Relaxed structures from a DFT study of the aqueous equilibrium [Ru(OH)4(H2O)2] + C5H8O2 ⇌ [Ru(C5H7O2)(OH)3(H2O)] + 2 H2O; ligand, in any protonation state: acetylacetonate

They can include metastable forms and fragments. Learned potentials proposed many of the starting structures.

A dissolved species (5 C, 12 H, 6 O and 1 Ru atoms, triplet), relaxed in B3LYP-D4 in a continuum of water:
24
pbc="F F F"
Ru -0.741 0.919 1.119
C 0.217 0.668 -3.107
C 0.207 0.266 -1.661
O -0.515 1.004 -0.895
C 0.937 -0.851 -1.227
C 0.941 -1.352 0.084
C 1.701 -2.603 0.42
O 0.311 -0.817 1.067
H -0.814 0.644 -3.497
H 0.853 0.011 -3.713
H 0.573 1.708 -3.192
H 1.511 -1.397 -1.974
H 2.22 -3.015 -0.454
H 2.432 -2.382 1.214
H 1.002 -3.355 0.821
O -1.818 2.527 1.023
O -2.528 -0.212 0.793
O 0.85 1.969 1.364
O -1.001 0.648 3.017
H -1.267 3.313 1.171
H -2.827 -0.728 1.562
H -3.295 0.312 0.503
H 1.435 1.544 2.014
H -0.384 1.179 3.547

A dissolved species (5 C, 12 H, 6 O and 1 Ru atoms, triplet), relaxed in B3LYP-D4 in a continuum of water:
24
pbc="F F F"
Ru 0.062 -0.796 1.27
C -2.525 1.024 -1.676
C -1.271 0.576 -0.985
O -1.455 -0.071 0.108
C -0.016 0.877 -1.549
C 1.246 0.536 -1.045
C 2.487 0.942 -1.785
O 1.477 -0.12 0.042
H -3.146 0.141 -1.902
H -2.317 1.573 -2.602
H -3.107 1.661 -0.99
H -0.027 1.435 -2.484
H 3.074 0.042 -2.028
H 2.255 1.49 -2.707
H 3.11 1.57 -1.128
O -0.081 -2.439 0.24
O -1.374 -1.572 2.626
O 1.424 -1.52 2.451
O 0.014 0.911 2.201
H -2.167 -1.014 2.715
H 2.31 -1.324 2.104
H 0.582 0.914 2.989
H -1.026 -1.688 3.528
H 0.471 -3.149 0.604

A dissolved species (5 C, 12 H, 6 O and 1 Ru atoms, singlet), relaxed in B3LYP-D4 in a continuum of water:
24
pbc="F F F"
Ru 0.783 -1.278 -0.677
C 1.182 2.497 1.476
C 0.564 1.311 0.788
O 1.396 0.46 0.323
C -0.841 1.218 0.705
C -1.614 0.204 0.113
C -3.114 0.309 0.132
O -1.169 -0.852 -0.473
H 1.809 2.143 2.312
H 1.849 3.018 0.77
H 0.431 3.2 1.855
H -1.401 2.036 1.156
H -3.459 1.212 0.65
H -3.491 0.315 -0.904
H -3.535 -0.582 0.625
O 0.833 -1.967 1.108
O 0.336 -2.867 -1.585
O 0.911 -0.102 -2.182
O 2.859 -1.768 -0.897
H 3.003 -2.683 -1.195
H 3.296 -1.212 -1.565
H -0.046 -1.934 1.524
H -0.63 -2.975 -1.661
H 0.05 0.296 -2.399

A dissolved species (5 C, 12 H, 6 O and 1 Ru atoms, singlet), relaxed in B3LYP-D4 in a continuum of water:
24
pbc="F F F"
Ru -0.616 1.258 -0.802
C 1.266 0.295 2.925
C 0.693 0.109 1.546
O 0.205 1.181 1.032
C 0.729 -1.163 0.948
C 0.254 -1.549 -0.322
C 0.391 -2.983 -0.754
O -0.304 -0.777 -1.177
H 0.483 0.688 3.594
H 2.068 1.049 2.885
H 1.664 -0.64 3.337
H 1.182 -1.953 1.545
H 0.951 -3.025 -1.702
H 0.896 -3.601 -0.001
H -0.612 -3.397 -0.952
O -0.946 3.101 -0.579
O -2.261 0.577 -0.1
O 1.162 1.36 -1.505
O -1.465 1.39 -2.759
H -0.651 3.415 0.295
H -2.209 0.442 0.862
H 1.164 1.237 -2.47
H -1.878 2.253 -2.937
H -2.167 0.733 -2.909

A dissolved species (5 C, 12 H, 6 O and 1 Ru atoms, singlet), relaxed in B3LYP-D4 in a continuum of water:
24
pbc="F F F"
Ru -0.448 -0.555 1.485
C 2.431 1.557 -1.044
C 1.207 0.791 -0.619
O 1.154 0.502 0.625
C 0.235 0.458 -1.583
C -0.97 -0.241 -1.392
C -1.875 -0.49 -2.567
O -1.41 -0.714 -0.28
H 3.33 0.974 -0.786
H 2.434 1.778 -2.118
H 2.482 2.5 -0.475
H 0.438 0.783 -2.602
H -2.862 -0.041 -2.366
H -2.029 -1.575 -2.683
H -1.469 -0.077 -3.498
O 0.692 -2.032 1.062
O -1.887 -1.501 2.248
O -1.093 1.229 1.736
O 0.483 -0.442 3.404
H 0.519 -2.371 0.167
H -1.757 -1.628 3.205
H -1.617 1.529 0.973
H 1.339 -0.905 3.433
H 0.674 0.472 3.678

A dissolved species (5 C, 12 H, 6 O and 1 Ru atoms, singlet), relaxed in B3LYP-D4 in a continuum of water:
24
pbc="F F F"
Ru -0.613 1.258 -0.799
C 1.264 0.28 2.926
C 0.693 0.1 1.547
O 0.209 1.175 1.034
C 0.724 -1.172 0.946
C 0.246 -1.553 -0.324
C 0.379 -2.987 -0.76
O -0.311 -0.777 -1.176
H 0.482 0.675 3.595
H 2.07 1.031 2.89
H 1.658 -0.658 3.337
H 1.176 -1.963 1.541
H 0.957 -3.028 -1.698
H 0.867 -3.611 -0.002
H -0.623 -3.391 -0.979
O -0.933 3.103 -0.576
O -2.261 0.586 -0.098
O 1.167 1.353 -1.502
O -1.462 1.393 -2.756
H -0.634 3.416 0.298
H -2.208 0.446 0.864
H 1.168 1.235 -2.467
H -1.788 2.285 -2.968
H -2.229 0.805 -2.874

A dissolved species with 12 outer waters (5 C, 36 H, 18 O and 1 Ru atoms, triplet), relaxed in B3LYP-D4 in a continuum of water:
60
pbc="F F F"
Ru -0.141 0.043 0.209
C -2.809 1.749 -2.719
C -1.528 1.3 -2.081
O -1.664 0.757 -0.926
C -0.306 1.483 -2.752
C 0.963 1.094 -2.299
C 2.178 1.358 -3.138
O 1.213 0.504 -1.184
H -3.45 0.868 -2.888
H -2.64 2.265 -3.671
H -3.348 2.411 -2.023
H -0.35 1.968 -3.726
H 2.699 0.407 -3.326
H 1.926 1.838 -4.091
H 2.87 2.002 -2.571
O -0.462 -1.663 -0.64
O -1.513 -0.432 1.668
O 1.287 -0.645 1.38
O 0.089 1.854 0.956
H -2.319 0.178 1.721
H 2.171 -0.511 0.976
H 0.289 1.815 1.912
H -1.198 -0.643 2.594
H 0.067 -2.423 -0.281
O -3.597 1.131 1.678
H -3.204 1.968 1.332
H -4.083 0.721 0.92
O -2.179 3.328 0.772
H -1.313 2.843 0.824
H -2.108 4.043 1.421
O 3.827 0.037 0.294
H 3.51 0.976 0.308
H 4.533 -0.014 0.955
O 2.726 2.559 0.371
H 3.002 3.091 1.131
H 1.773 2.352 0.537
O -4.819 -0.203 -0.389
H -5.606 -0.684 -0.094
H -4.184 -0.903 -0.684
O -3.05 -2.107 -1.281
H -3.269 -3.002 -0.982
H -2.1 -1.972 -1.025
O 1.118 0.978 3.532
H 1.966 1.266 3.902
H 1.341 0.353 2.793
O -0.672 -1.061 4.125
H -0.107 -1.817 3.853
H -0.037 -0.316 4.204
O 1.165 -3.732 0.125
H 1.213 -3.604 1.095
H 1.961 -3.283 -0.237
O 1.082 -2.848 2.816
H 1.218 -2.002 2.297
H 1.905 -2.986 3.309
O 3.211 -2.275 -1.156
H 4.051 -2.705 -1.372
H 3.454 -1.438 -0.699
O 1.023 -2.163 -2.991
H 0.372 -1.914 -2.301
H 1.859 -2.193 -2.483
